DFT results

1. palladium germanide Pd₃Ge (space group Pmmn, #59): r²SCAN formation energy per atom -0.32 eV atom⁻¹
2. Na₃PSe₄ (space group Pmn2₁, #31): optB88-vdW (remark: doubtful: it includes the strain energy of another functional's geometry) formation energy per atom -0.70 eV atom⁻¹
3. C₂F₆SiTi₆ (space group P-31m, #162): r2SCAN+rVV10 formation energy per atom -2.17 eV atom⁻¹
4. magnesium rhodium cobalt carbide MgRhCo₂C (space group P4/mmm, #123): LDA (remark: doubtful: it includes the strain energy of another functional's geometry) formation energy per atom -0.16 eV atom⁻¹
5. ordered Cs₁.₅Rb₀.₅Se (space group Ibam, #72): r²SCAN formation energy per atom -1.28 eV atom⁻¹
6. ordered Hf₂In₀.₅Ga₀.₅ (space group C2/m, #12): BLYP (remark: doubtful: it includes the strain energy of another functional's geometry) formation energy per atom -0.12 eV atom⁻¹
7. GeNaNbO₆Sr (space group F-43m, #216): BEEF-vdW formation energy per atom -2.42 eV atom⁻¹
8. magnesium indium silicide Mg₃In₂Si₃ (space group Immm, #71): GGA-PBEsol formation energy per atom 0.04 eV atom⁻¹
9. Ni-Ag compound NiAg₃ (space group P6₃/mmc, #194): SCAN (remark: doubtful: it includes the strain energy of another functional's geometry) formation energy per atom 0.23 eV atom⁻¹
10. ZrNiZnSi2 (space group I-4m2): LDA formation energy per atom -0.62 eV atom⁻¹
11. C₃NV₂Zr₂ (space group R-3m, #166): vdW-DF2 formation energy per atom -0.85 eV atom⁻¹
12. Y2SnGeO7 (space group Cm): r²SCAN formation energy per atom -2.79 eV atom⁻¹
13. Ge₂NbO₁₄Sc₃Sr₃ (space group P321, #150): r²SCAN formation energy per atom -3.13 eV atom⁻¹
14. La₂O₇Si₂ (space group Fd-3m, #227): GGA-PBEsol formation energy per atom -3.02 eV atom⁻¹
15. scandium ruthenium selenide Sc₆RuSe₂ (space group P-62m, #189): LDA (remark: doubtful: it includes the strain energy of another functional's geometry) formation energy per atom -0.90 eV atom⁻¹
16. FeRh2S4 (space group P-1): HSE (remark: doubtful: the run may have ended in a false, metastable or unconverged electronic or spin state) formation energy per atom -0.59 eV atom⁻¹
17. Ti-Mn-Co compound Ti₆MnCo (space group I4/mmm, #139): rMS-RPBEl (remark: doubtful: it includes the strain energy of another functional's geometry) formation energy per atom -0.15 eV atom⁻¹
18. In2BAl2P5 (space group I-4m2): HSE (remark: doubtful: it includes the strain energy of another functional's geometry) formation energy per atom -0.30 eV atom⁻¹
19. ordered LiSn₀.₅Ge₀.₅O₂ (space group Cm, #8): GGA-PBEsol formation energy per atom -1.82 eV atom⁻¹
20. iron nickel silicide Fe₅Ni₄Si₃ (space group Imm2, #44), Imm2 site ordering, fraction of unlike pairs = 50%: r²SCAN (remark: doubtful: it includes the strain energy of another functional's geometry) formation energy per atom -0.25 eV atom⁻¹
21. hafnium tantalum vanadium germanide Hf₂TaVGe₂ (space group Immm, #71): TPSS (remark: doubtful: it includes the strain energy of another functional's geometry) formation energy per atom -0.66 eV atom⁻¹
22. zinc bismuth phosphide ZnBiP (space group P3m1, #156): LDA formation energy per atom 0.13 eV atom⁻¹
23. S₂Se₄Sn₂Ti (space group P-3m1, #164): optPBE-vdW formation energy per atom -0.65 eV atom⁻¹
24. V-Fe-Ir-Ni compound VFeIrNi (space group Pmmm, #47): r²SCAN (remark: doubtful) formation energy per atom -0.34 eV atom⁻¹